Ca2H2O3 (#164), uniaxially strained by -0.8% along [11-20] by GLLB-SC → electron effective mass 0.58 electron masses
Be3SeTe5Zn3 (#156) by DFT-HSE06 → electron effective mass 0.22 electron masses
C28H26Si2 (#2) by GLLB-SC → electron effective mass 5.11 electron masses
Pb5S3SnTe3 (#156) by WC (remark: doubtful: the gap is so narrow that the bands may be inverted) → electron effective mass 0.12 electron masses
lanthanum lithium cadmium arsenide LaLiCdAs2 (#156) by DFT-PBEsol → electron effective mass 0.44 electron masses
Hf4S5Se2Te (#8) by r2SCAN+rVV10 → electron effective mass 0.42 electron masses
C4H6N2S2Sn (#59), under 3 GPa by r2SCAN+rVV10+SOC → electron effective mass 0.86 electron masses
AsHSrZn (#166), lattice parameters set to CaZnAsH values by DFT-PBEsol → electron effective mass 0.33 electron masses
gamma-Ge3N4 by mBJ → electron effective mass 0.40 electron masses
sodium mercury telluride NaHgTe (#12) by DFT (LDA) → electron effective mass 0.26 electron masses
orthorhombic LaO4Ta, uniaxially strained by +1.5% along [100] by DFT-r2SCAN → electron effective mass 1.19 electron masses
CsGeTaS5 (P-1), +3.6% biaxial strain in the (001) plane by DFT-PBEsol → electron effective mass 0.55 electron masses
hafnium platinum selenide Hf3PtSe8 (#2), P-1-ordered by BEEF-vdW (remark: doubtful: the gap is so narrow that the bands may be inverted) → electron effective mass 0.64 electron masses
SrCuSeF (P4/nmm) by r2SCAN+D3(BJ) → electron effective mass 0.29 electron masses
HLuO (#216) by DFT-r2SCAN → electron effective mass 0.59 electron masses
Ge2H7N3O2 (#2) by mBJ → electron effective mass 2.56 electron masses
cesium lead mercury chloride Cs2PbHgCl6 (#225), uniaxially strained by -2.4% along [111] by MS2 (remark: doubtful) → electron effective mass 0.29 electron masses
Cl3F3GeSi (#12) by r2SCAN+D3(BJ) → electron effective mass 0.86 electron masses
Ag3AsS4 (#31), ε_biax = +2% in the (100) plane, all other strains zero by DFT-r2SCAN → electron effective mass 0.16 electron masses
scandium indium gallium oxide Sc2InGaO6 (#146) by AM05 → electron effective mass 0.43 electron masses
AgNaIn2Te4 (I-42m) by MS2 → electron effective mass 0.10 electron masses
potassium mercury phosphide K4HgP2 (#166) by DFT-r2SCAN → electron effective mass 0.31 electron masses
iridium nitride IrN2 (#14), uniaxially strained by +0.5% along [010] by MS1 → electron effective mass 1.48 electron masses
calcium niobium iridium oxide Ca2NbIrO6 (#225) by DFT-r2SCAN (remark: doubtful) → electron effective mass 0.37 electron masses
CKN (#160) by DFT-PBEsol → electron effective mass 0.93 electron masses
MgPb4S5 (R-3m) by DFT (LDA) (remark: doubtful: the gap is so narrow that the bands may be inverted) → electron effective mass 0.25 electron masses
lithium cadmium gallium selenide LiCd2GaSe4 (#82) by MGGAC → electron effective mass 0.21 electron masses
LiHfPtGa intermetallic (#216) by DFT-HSE06 → electron effective mass 1.42 electron masses
S (Pnnm), -1.5% biaxial strain in the (001) plane by rev-vdW-DF2 → electron effective mass 0.57 electron masses
barium platinum oxide BaPtO3 (#182) by r2SCAN+D3(BJ) (remark: doubtful) → electron effective mass 1.78 electron masses
AsBiN2Sr6 (#225) by DFT-r2SCAN → electron effective mass 0.25 electron masses
wolframite-type InO4Ta, uniaxially strained by -1% along [100] by vdW-DF2 → electron effective mass 1.04 electron masses